Simulation summary

dielectric-dependent PBE0 gives a-Ti0.9Ga0.1O1.95 on a 4H-SiC substrate (remark: a learned potential made the glass) a calculated energy gap of the insulator of 4.772 eV.
r2SCAN+rVV10 gives BaSi2O5(100) with a MgF2(100) overlayer a work of separation W_sep of 0.32 J m⁻², a shortest film–substrate distance of 2.56 Å and an interfacial dipole energy of 1.04 eV.
r2SCAN gives F as an interstitial at the interface of CoSi2(001) on Si0.5Ge0.5(001) (0.81×10¹⁴ per cm²) (remark: another sort of site lies lower; the contact is strongly strained; an idealized interface; this method failed its lab check) a segregation energy from bulk Si0.5Ge0.5 of -0.94 eV and a segregation energy from bulk CoSi2 of -2.21 eV.
dielectric-dependent PBE0 predicts that amorphous Ta0.7La0.3O2.2 on GaN (remark: a learned potential made the glass) has a calculated energy gap of the insulator of 5.727 eV.
r2SCAN+rVV10 gives tetragonal GeO2(100) with an ErSb(100) overlayer a shortest film–substrate distance of 2.17 Å and an interfacial dipole energy of -1.76 eV.
r2SCAN predicts that a TaRh3 contact to BeTe(110) has a γ_int of 0.82 J m⁻².
r2SCAN with HSE06 band edges predicts that an AuCu contact to CdS(0001) (remark: this method failed its lab check) has a Φ_Bn of 0.62 eV and a Φ_Bp of 1.54 eV.
r2SCAN+rVV10 with HSE06 band edges predicts that I-42m Cu2CdSiTe4(110) on Pnma LaYO3(100) has a VBM of Cu2CdSiTe4 relative to LaYO3 of 1.97 eV and a CBM of Cu2CdSiTe4 relative to LaYO3 of -3.25 eV.
r2SCAN gives a Hf2Si contact to 6H-SiC(0001) a γ_int of 1.60 J m⁻².
r2SCAN+rVV10 gives InAs(110) with a Cr(110) overlayer a shortest film–substrate distance of 2.48 Å and an interfacial dipole energy of 0.32 eV.
r2SCAN+rVV10 predicts that I41/amd Mg2NF(101) on C2/c V2Se9(110) has a work of separation W_sep of 0.40 J m⁻², a shortest film–substrate distance of 2.02 Å and an interfacial dipole energy of -1.79 eV.
r2SCAN+rVV10 with HSE06 band edges predicts that a film of SrAg5(10-10) on MgCN2(11-20) (remark: this method failed a lab check: a barrier's change between two metals on one substrate) has a Φ_Bn of 1.73 eV and a Φ_Bp of 3.30 eV.